We ran r2SCAN+rVV10 on trigonal Fe7Co2 in P-3m1 and found that its magnetic moment is 2.45 Bohr magnetons per atom.